Computed values

Nb1 Pd1 S6 Ta1, atomically thin sheet, under an in-plane biaxial strain of +4%
functional: r2SCAN+rVV10
electron affinity: 5.82 eV

Pt3SSe5, sheet, on the lattice of Sn3SSe5
functional: GGA-PBEsol
remark: doubtful
electron affinity: 4.64 eV

As1 P1 Si2, atomically thin sheet
functional: GGA-PBEsol
electron affinity: 3.96 eV

ZnGeBr6, sheet, on the lattice of CdGeBr6
functional: GGA-PBEsol
electron affinity: 5.51 eV

Hf1 S1 Se1, atomically thin sheet
functional: GGA-PBE
electron affinity: 4.96 eV

HfZrSn4S12, sheet
functional: LAK
electron affinity: 5.53 eV

Bi1 Sb1 Se3, atomically thin sheet
functional: GGA-PBE
remark: doubtful
electron affinity: 5.03 eV

Sb4S3Se3, sheet, +1% biaxial strain in its plane
functional: r²SCAN
remark: doubtful
electron affinity: 4.59 eV

WMoS4, sheet
functional: GGA-PBE
electron affinity: 4.10 eV

Ni1 P1 S3, atomically thin sheet
functional: revPBE
remark: not the ground state
electron affinity: 5.19 eV

Ga1 S1, atomically thin sheet, under an in-plane biaxial strain of +3.6%
functional: PBE0
electron affinity: 4.03 eV

Mo1 Se1 Te1, atomically thin sheet
functional: AM05
remark: doubtful
electron affinity: 4.22 eV

Hg1 S2 Sb1 Se1, atomically thin sheet, under an in-plane biaxial strain of +3.2%
functional: PBE+D3(BJ)
electron affinity: 4.83 eV

Hf2 S6 Ti1, atomically thin sheet
functional: GGA-PBEsol
electron affinity: 5.59 eV

Re2Se3S, sheet
functional: GGA-PBEsol
remark: doubtful
electron affinity: 3.94 eV

SnO, sheet, +2% uniaxial strain along a shortest lattice vector
functional: PBE+D3(BJ)
electron affinity: 2.40 eV

Ga2 S1 Se1, atomically thin sheet
functional: HSE06@PBE
remark: doubtful
electron affinity: 3.78 eV

S2 W1, atomically thin sheet, under an in-plane biaxial strain of +0.75%
functional: HSE
remark: doubtful: the step to a band edge, which was taken from another method's bands, may not hold here
electron affinity: 3.88 eV

Pt1 Se4 Sn1, atomically thin sheet, uniaxial strain of +2.4% in the sheet plane, transverse to the shortest primitive vector
functional: PBE0@PBE
electron affinity: 4.32 eV

O3 Pb1 Se1, atomically thin sheet, under an in-plane biaxial strain of +1.5%
functional: WC
electron affinity: 2.36 eV

Mo2SSe3, sheet, +4% uniaxial strain along a shortest lattice vector
functional: GGA-PBE
remark: doubtful
electron affinity: 4.04 eV

In1 S1, atomically thin sheet
functional: GGA-PBE
electron affinity: 4.70 eV

Bi2Te3, sheet
functional: GGA-PBE
electron affinity: 4.49 eV

SnBrI, sheet
functional: r²SCAN
remark: doubtful
electron affinity: 3.62 eV

S1 Se1 W1, atomically thin sheet, under an in-plane biaxial strain of +2%
functional: r2SCAN+SOC
remark: doubtful
electron affinity: 3.86 eV

Sb2 Sn1 Te4, atomically thin sheet, under an in-plane biaxial strain of +1.6%
functional: HSE
electron affinity: 4.53 eV

In2Ga2SSe3, sheet, -0.75% biaxial strain in its plane
functional: RPBE
remark: doubtful
electron affinity: 3.66 eV

Ga1 In1 S1 Se1, atomically thin sheet
functional: GGA-PBEsol
remark: doubtful
electron affinity: 4.44 eV

ZrSnS4, sheet, +1.5% uniaxial strain in its plane, at right angles to a shortest lattice vector
functional: HSE06@PBE
electron affinity: 6.04 eV

S1 Se1 Sn1, atomically thin sheet
functional: RPBE
remark: doubtful
electron affinity: 5.15 eV

Hg1 I2, atomically thin sheet
functional: r²SCAN
electron affinity: 4.70 eV

ReNbS2Te2, sheet, +1.2% biaxial strain in its plane
functional: r²SCAN
remark: doubtful
electron affinity: 3.70 eV